thermal ALD of CuAl2 on Al/Cu-terminated θ-CuAl2(101) from Cu(hfac)2, then AlH(CH3)2, doses: 10 Pa for 2 s then 100 Pa for 10 s, with 5 s purges, hfac: hexafluoroacetylacetonate by a mean-field microkinetic model on rev-vdW-DF2 (worse than guessing on published processes) (remark: this model missed its lab check; the precursor already loosens a ligand as it lands; the model has no sink for the precursor's carbon, so any that stays limits growth; saturation is unsure, as dense layers rebuild the surface; no growth of CuAl2, with solid C favoured; that may be false, as this functional puts deposition too far uphill; the co-reactant alone keeps depositing its own metal) → net Al atom uptake per ALD cycle at 200 °C 0.00 atoms/nm², net Cu atom uptake per ALD cycle at 200 °C 0.00 atoms/nm²
thermal ALD of CuAl on Al/Cu-terminated η2-CuAl(001) (axes b < c < a) from Cu(dmap)2, then Al(C2H5)3, doses: 10 Pa for 2 s then 100 Pa for 10 s, with 5 s purges, dmap: 1-dimethylamino-2-propoxide by a mean-field microkinetic model on rev-vdW-DF2 (worse than guessing on published processes) (remark: this model missed its lab check; growth from the precursor alone may be false; the precursor already loosens a ligand as it lands; the model has no sink for the precursor's carbon, so any that stays limits growth; saturation is unsure, as dense layers rebuild the surface; growth, off the film's composition, with solid C favoured; the co-reactant alone keeps depositing its own metal) → net Al atom uptake per ALD cycle at 200 °C 2.4 atoms/nm², net Cu atom uptake per ALD cycle at 200 °C 3.9 atoms/nm²
thermal ALD of Ni2Al3 on Al-terminated Ni2Al3(10-11) from Ni(iPr-dad)2, then AlH3(N(CH3)3), doses: 10 Pa for 2 s then 100 Pa for 10 s, with 5 s purges, iPr-dad: 1,4-diisopropyl-1,4-diazabutadiene by a mean-field microkinetic model on RPBE//rev-vdW-DF2 (worse than guessing on published processes) (remark: this model missed its lab check; the precursor already loosens a ligand as it lands; the model has no sink for the precursor's carbon, so any that stays limits growth; the cycles deposit an excess of the co-reactant's metal; the co-reactant alone keeps depositing its own metal) → net Al atom uptake per ALD cycle at 100 °C 15000 atoms/nm², net Ni atom uptake per ALD cycle at 100 °C 0.00 atoms/nm², net Al atom uptake per ALD cycle at 200 °C 1.1e+06 atoms/nm², net Ni atom uptake per ALD cycle at 200 °C 0.00 atoms/nm², net Al atom uptake per ALD cycle at 300 °C 9.2e+06 atoms/nm², net Ni atom uptake per ALD cycle at 300 °C 0.00 atoms/nm²
thermal ALD of ZrAl3 on Al-terminated D023-ZrAl3(110) from Zr(CH3O)(MeCp)2(CH3), then Al(N(CH3)2)3, then H2, doses: 10 Pa for 2 s then 100 Pa for 10 s then 100 Pa for 10 s, with 5 s purges by a mean-field microkinetic model on r2SCAN+rVV10//rev-vdW-DF2 (worse than guessing on published processes) (remark: this model missed its lab check; the model has no sink for the precursor's carbon, so any that stays limits growth; saturation is unsure, as dense layers rebuild the surface; no growth of ZrAl3, with solid AlN favoured; that may be false, as this functional puts deposition too far uphill; not yet steady) → net Al atom uptake per ALD cycle at 400 °C 0.61 atoms/nm², net Zr atom uptake per ALD cycle at 400 °C 0.00 atoms/nm²